Simulation summary

(0001)-oriented wurtzite Ga0.67Sc0.33N between shorted (111)-oriented iridium electrodes, 8 cation layers, ordered alloy with the minority cation in zigzag chains, fcc Ir electrodes strained to the film's in-plane lattice, abrupt interfaces, single domain, at the interface P points away from by r²SCAN+rVV10 (remark: not checked against measurements) -> areal density of N(film)–Ir(electrode) contacts 12.9 per nm², shortest distance from a film nitrogen atom to an electrode iridium atom 2.07 Å, mean separation of film N and electrode Ir atoms in contact across the interface 2.19 Å, areal density of Ga(film)–Ir(electrode) contacts 9.4 per nm², shortest distance from a film gallium atom to an electrode iridium atom 2.72 Å, mean separation of film Ga and electrode Ir atoms in contact across the interface 2.96 Å